Calculated properties

Si5C3Ge2 (I-4m2) / HISS / calculated bandgap 0.00 eV
ordered Sc0.5Al0.5N (R-3m), at 7.5 GPa / PBE0 / calculated bandgap 2.58 eV
chalcopyrite MgGeP2 / HSE / calculated bandgap 2.13 eV [observed: MgGeP2 (sphalerite, F-43m): band gap = 2.0 eV]
NaPt2Se3 (R-3m) / HSE / calculated bandgap 1.47 eV